DFT results

formula & functional & remark & constant-volume specific heat (harmonic approximation, 100 K) [J/(g K)] & constant-volume specific heat (harmonic approximation, 150 K) [J/(g K)] & constant-volume specific heat (harmonic approximation, 200 K) [J/(g K)] & constant-volume specific heat (harmonic approximation, 250 K) [J/(g K)] & constant-volume specific heat (harmonic approximation, 300 K) [J/(g K)] & constant-volume specific heat (harmonic approximation, 400 K) [J/(g K)] \\
\hline
a-Si$_{0.7}$Y$_{0.3}$O$_{1.105}$N$_{0.497}$ & r²SCAN+rVV10 & a learned potential made the glass & 0.206 & 0.327 & 0.428 & 0.511 & 0.579 & 0.679 \\